Q: What does r2SCAN+U give for SrZnNi(PO4)2 in P-1?
A: The total magnetic moment per atom is 0.00 μB/atom.

Task: estimate the DFT (r2SCAN) result for Ho2Pt9Ge3 in C2/c (remark: 4f moments left out).
Answer: total magnetic moment per atom 0.00 μB/atom

Task: estimate the DFT (r2SCAN) result for Ti3ReRh2 in P-3m1 (remark: the magnetic order is undecided).
Answer: total magnetic moment per atom 0.05 μB/atom

Q: What does DFT (PBEsol) give for Cu3AsTe4 in I-42m?
A: The total magnetic moment per atom is 0.00 μB/atom.

Q: What does r2SCAN+rVV10 give for Ag2CdSnS4 in Pm?
A: The total magnetic moment per atom is 0.00 μB/atom.

Q: What does r2SCAN+rVV10 give for PrAuZn in Pnma (remark: 4f moments left out)?
A: The total magnetic moment per atom is 0.00 μB/atom.

Task: estimate the DFT (r2SCAN) result for Au2ZnAl in P4mm.
Answer: total magnetic moment per atom 0.00 μB/atom

Q: What does DFT (r2SCAN) give for chalcopyrite copper gallium sulfide in I-42d?
A: The total magnetic moment per atom is 0.00 μB/atom.

Q: What does DFT (r2SCAN) give for CeIrSi in P213 (remark: the magnetic order is undecided)?
A: The total magnetic moment per atom is 0.00 μB/atom.

Q: What does DFT (r2SCAN) give for Sc3Fe7B2 in R-3m?
A: The total magnetic moment per atom is 1.05 μB/atom.

Task: estimate the r2SCAN+U result for Sr4Cu2O7 in C2/m.
Answer: total magnetic moment per atom 0.00 μB/atom

Q: What does r2SCAN+rVV10 give for Bi3O2Te3 in I4/mmm?
A: The total magnetic moment per atom is 0.00 μB/atom.

Q: What does DFT (r2SCAN) give for Cu3SnP7 in P21/m?
A: The total magnetic moment per atom is 0.00 μB/atom.

Q: What does r2SCAN+U give for NaGdMgWO6 in P21?
A: The total magnetic moment per atom is 0.00 μB/atom.

Task: estimate the rev-vdW-DF2 result for bcc sulfur hexafluoride.
Answer: total magnetic moment per atom 0.00 μB/atom

Task: estimate the r2SCAN+rVV10 result for Tl2Zn3F8 in C2/m.
Answer: total magnetic moment per atom 0.00 μB/atom